First-principles data

Task: estimate the HSEsol result for the (101) facet of tetragonal La4RhPd (#124) (7.1 Å slab).
Answer: work function Φ 2.81 eV

Q: What does r2SCAN+D3(BJ) give for the (010) facet of orthorhombic GaAl4PAs4 (#44) (10.0 Å slab) (remark: doubtful: it includes the strain energy of another functional's geometry)?
A: The E_surf is 1.02 J m⁻².

Task: estimate the r2SCAN+rVV10 result for Sn2NiF6 (P-3).
Answer: hole effective mass mh* harmonically averaged over directions 3.374 m₀ and largest on-site spin moment 1.759 μB

Q: What does TM give for the (11-20) facet of trigonal KNaPH (#156) (9.9 Å slab)?
A: The conduction band minimum below the vacuum level is 2.25 eV.